Computed values

r2SCAN run on ordered CaIn1.2Al1.8 in R-3m finished: bulk modulus = 46 GPa
r2SCAN run on Al2 C4 N8 Na1 Rb1 in P4122 finished: bulk modulus = 35 GPa
r2SCAN+rVV10 run on Bi1 In1 Se2 in R-3m finished: bulk modulus = 40 GPa
r2SCAN+rVV10 run on NbO2I in Ama2 finished: bulk modulus = 43 GPa
r2SCAN run on B6 Ba1 in Pm-3m finished: bulk modulus = 150 GPa
r2SCAN run on Al1 N1 O2 Zn2 in Cmc21 finished: bulk modulus = 164 GPa
r2SCAN run on Al1 Co3 Fe2 Ni1 Si1 in R3m finished: bulk modulus = 194 GPa
r2SCAN run on In5 Li5 Ni3 O15 Zn2 in Cm finished: bulk modulus = 128 GPa